Simulation summary

1. ordered In0.5Al0.5As (Ima2, orthorhombic), neutral antisite Al on the In sublattice (site 1 of 2), vs. pure elements, 32 atoms/cell: MACE-MPA-0 (machine-learned potential) formation energy -0.41 eV
2. NbSi2 (P3212, trigonal), neutral O interstitial, Nb-rich limit, 27-atom supercell: PBE (remark: doubtful: it includes the strain energy of another functional's geometry) formation energy 0.13 eV
3. Ta2ZrC3 (P-3m1, trigonal), neutral Zr vacancy, vs. pure elements, 24 atoms/cell: PBEsol formation energy 6.41 eV
4. GeSi2C2Sn (P3m1), neutral C vacancy (next to 4 Si), 24-atom cell, from the pure elements: PBEsol formation energy -0.72 eV
5. Na2SeO4 (Fddd, orthorhombic), neutral O vacancy, vs. pure elements, 28 atoms/cell: MACE-MPA-0 (machine-learned potential) formation energy 1.47 eV
6. GaN, neutral N vacancy, Ga-rich limit, 36-atom supercell: PBE formation energy 2.65 eV
7. Sr2NaO6Cl (Fm-3m, cubic), neutral O vacancy, vs. pure elements, 40 atoms/cell: PBE+D3 (remark: doubtful: it includes the strain energy of another functional's geometry) formation energy 1.24 eV
8. Ge6S3Se2Te (P3m1, trigonal), neutral antisite Te on the S sublattice (site 2 of 3), vs. pure elements, 36 atoms/cell: SevenNet-0 (machine-learned potential) (remark: doubtful: it relaxed to a cell whose proportions differ from the given one's by over 8%) formation energy 0.19 eV